Simulation summary

Task: estimate the PBEsol result for the GeSiO$_4$ (001) surface in P$\bar{4}$2$_1$m (16.8 Å film).
Answer: E$_{surf}$ 2.60 J m⁻²

Q: What does MACE-MPA-0 (machine-learned potential) give for the (110) surface of Ti-V-Mo-Co compound TiVMoCo in F$\bar{4}$3m (4.2 Å film)?
A: The E$_{surf}$ is 2.14 J m⁻².

Q: What does r²SCAN give for the (010) surface of Ba-Pt-Pd compound Ba$_2$PtPd in P2$_1$/m (6.9 Å film)?
A: The E$_{surf}$ is 0.63 J m⁻².

Task: estimate the HISS+SOC result for the (100) surface of barium thioaluminate (BaAl$_2$S$_4$) in P4/nbm (15.3 Å film) (remark: doubtful: it includes the strain energy of another functional's geometry).
Answer: E$_{surf}$ 0.25 J m⁻²

Task: estimate the PBEsol result for the (100) surface of barium iridium rhodium silicide BaIrRhSi$_2$ in I$\bar{4}$m2 (8.2 Å film).
Answer: E$_{surf}$ 1.47 J m⁻²

Q: What does BEEF-vdW give for the (010) surface of Sc-Ru-Co compound Sc$_3$Ru$_2$Co in Cmmm (6.6 Å film) (remark: doubtful: it includes the strain energy of another functional's geometry)?
A: The E$_{surf}$ is 2.02 J m⁻².

Q: What does PBEsol give for the (010) surface of potassium lead tin selenide K$_2$PbSn$_2$Se$_4$ in C2/m (6.2 Å film)?
A: The E$_{surf}$ is 0.37 J m⁻².

Task: estimate the SevenNet-l3i5 (machine-learned potential) result for the (001) surface of yttrium cobalt germanide YCoGe$_2$ in Cmcm (6.1 Å film).
Answer: E$_{surf}$ 1.07 J m⁻²

Task: estimate the PBEsol result for the (10$\bar{1}$1) surface of Mg-Zr compound MgZr$_2$ in C2/m (10.9 Å film).
Answer: E$_{surf}$ 1.41 J m⁻²

Q: What does MACE-MPA-0 (machine-learned potential) give for the (10$\bar{1}$1) surface of Ta-Ni compound Ta$_5$Ni$_8$ in R$\bar{3}$m (12.2 Å film)?
A: The E$_{surf}$ is 2.44 J m⁻².

Task: estimate the HSE06 result for the (110) surface of PdNiCu in I4mm (3.7 Å film) (remark: doubtful: it includes the strain energy of another functional's geometry).
Answer: E$_{surf}$ 1.31 J m⁻²

Q: What does MACE-MPA-0 (machine-learned potential) give for the (101) surface of Sr-Ni-Ga compound SrNi$_4$Ga$_2$ in I4/mcm (10.5 Å film)?
A: The E$_{surf}$ is 1.21 J m⁻².

Task: estimate the HSE06 result for the (010) surface of BaCuBiTe3 in P21/m (4.4 Å film).
Answer: E$_{surf}$ 0.28 J m⁻²

Q: What does PBEsol give for the (001) surface of Mg-Rh-Cu compound Mg$_5$Rh$_6$Cu in Immm (19.4 Å film)?
A: The E$_{surf}$ is 1.71 J m⁻².

Task: estimate the r²SCAN result for the (11$\bar{2}$0) surface of yttrium gold silicide YAuSi in P$\bar{6}$m2 (4.3 Å film).
Answer: E$_{surf}$ 1.50 J m⁻²

Task: estimate the MS-B86bl result for the (010) surface of zirconium rhodium arsenide ZrRhAs in Pnma (7.8 Å film) (remark: doubtful: it includes the strain energy of another functional's geometry).
Answer: E$_{surf}$ 2.01 J m⁻²

Q: What does PET-OMat-S (machine-learned potential) give for the (11-20) surface of SrAu3 in R-3m (9.3 Å film)?
A: The E$_{surf}$ is 0.66 J m⁻².

Task: estimate the MACE-MPA-0 (machine-learned potential) result for the (010) surface of lanthanum zinc silicide La$_2$ZnSi in P2$_1$/m (8.2 Å film).
Answer: E$_{surf}$ 0.83 J m⁻²

Task: estimate the HISS result for the (10$\bar{1}$1) surface of Ga-Al compound Ga$_2$Al$_3$ in R$\bar{3}$m (10.0 Å film) (remark: doubtful: it includes the strain energy of another functional's geometry).
Answer: E$_{surf}$ 0.78 J m⁻²

Task: estimate the PET-OMat-S (machine-learned potential) result for the (010) surface of Y-Ir compound Y$_3$Ir in Pnma (13.8 Å film).
Answer: E$_{surf}$ 0.73 J m⁻²

Q: What does Stillinger-Weber (force field) give for the (100) surface of mercury zinc sulfide HgZnS$_2$ in Pna2$_1$ (10.2 Å film)?
A: The E$_{surf}$ is 0.78 J m⁻².

Task: estimate the PET-OMat-S (machine-learned potential) result for the Tl$_4$SSe (010) surface in C2/m (4.4 Å film).
Answer: E$_{surf}$ 0.17 J m⁻²

Task: estimate the PET-OMat-S (machine-learned potential) result for the (11$\bar{2}$0) surface of potassium silver cobalt hydride K$_2$AgCoH$_6$ in P$\bar{3}$m1 (8.4 Å film).
Answer: E$_{surf}$ 0.30 J m⁻²

Q: What does r²SCAN give for the (001) surface of Ca-Ir-Al compound Ca$_2$Ir$_2$Al$_3$ in C2/m (12.8 Å film)?
A: The E$_{surf}$ is 1.31 J m⁻².